{"compound": "As2MoNb", "space_group": "P-6m2", "method": "PBEsol", "volume [Å³ per atom]": 16.3}